Cl on a lattice site (Cl_C) in diamond (carbon) (M_tot = 3 μ_B at q = 0, M_tot = 2 μ_B at q = -1) was studied in DFT (r2SCAN) (remark: the spin is unsure), where its ΔQ (0/-1) equals 1.05 amu^½ Å and its largest atomic displacement between the 0 and -1 charge states equals 0.13 Å.
The Sn–vacancy complex (Sn_Ga–V_Ga) in IGZO [P2/m, no. 10] (ordered cations, spin moment of 1 μB in the +1 charge state and 2 μB in the 0 charge state, with the +1 state in a metastable geometry) was studied in DFT (r2SCAN) (remark: may be a broken-symmetry spin state; one charge is never the lowest (negative U); the spin is unsure; one charge would lose its carrier to a band), where its ΔQ (+1/0) equals 1.68 amu^½ Å and its largest atomic displacement between the +1 and 0 charge states equals 0.09 Å.